Computed values

CH$_{2}$N(CH$_{2}$)CH$_{2}$CH$_{2}$N* on Al-terminated Ni$_{2}$Al$_{3}$(10$\bar{1}$1) by rev-vdW-DF2 (remark: this method missed its lab check) -> formation energy (against CH4(g), NH3(g) and H2(g)) 1.88 eV
atomic H on Ir(100) by r2SCAN+rVV10//rev-vdW-DF2 (remark: the same calculation in rev-vdW-DF2 missed its lab check) -> formation energy (against H2(g)) -0.79 eV
AlH(CH$_{3}$) adsorbed on the PF$_{3}$-precovered (2.9 nm⁻²), Al/Ir-terminated IrAl(110) surface, in-plane cell area 1.02 nm² by RPBE//rev-vdW-DF2 (remark: the same calculation in rev-vdW-DF2 missed its lab check on clean surfaces; a bond is so stretched that an adsorbate may be little more than its pieces) -> formation energy (against Al(s) and CH4(g)) -1.01 eV, change in adsorption energy from the clean surface (positive if weaker) 0.42 eV
interstitial H near the interface of SiO2 on the polar faces of 4H-SiC (model 3), 2.0 Å into the amorphous SiO2 from interface 2, the C face, (000-1), of 4H-SiC against SiO2, bonded to 1 C at charge +1, bonded to 1 C at charge -1, Fermi level at the VBM of 4H-SiC, against H2 molecules by DFT-HSE06 (remark: one site in one model; its depth differs with its charge; not checked against measurements) -> formation energy (charge +1) -0.62 eV
SiH3SiH2 adsorbed on Ni-terminated δ-Ni2Si(100) (axes b < a < c) precovered with 13.4 Si per nm², 1.05 nm² cell by RPBE//rev-vdW-DF2 (remark: the same calculation in rev-vdW-DF2 missed its lab check on clean surfaces; the surface itself rearranges) -> formation energy (against SiH4(g) and H2(g)) -0.40 eV
interstitial H near the interface of amorphous HfO2 on amorphous Al2O3, 1.1 Å into the amorphous Al2O3 from interface 1, bonded to 1 O at charge +1, bonded to 1 Al + 1 Hf at charge -1, Fermi level at the VBM of amorphous HfO2, against H2 molecules by HISS (remark: one site in one model; not checked against measurements) -> formation energy (charge 0) 2.36 eV, formation energy (charge -1) 5.01 eV
atomic H adsorbed on Al-terminated RuAl(100) precovered with 14.9 H per nm², 1.07 nm² cell by r2SCAN+rVV10//rev-vdW-DF2 (remark: the same calculation in rev-vdW-DF2 missed its lab check on clean surfaces) -> formation energy (against H2(g)) -0.49 eV, change in adsorption energy from the clean surface (positive if weaker) -0.39 eV
adsorbed CH$_{3}$C(CH)CH$_{3}$ on the Mo–Si-terminated t-MoSi$_{2}$(110) surface (t = tetragonal) by optB88-vdW//rev-vdW-DF2 (remark: the same calculation in rev-vdW-DF2 missed its lab check) -> formation energy (against CH4(g) and H2(g)) 2.59 eV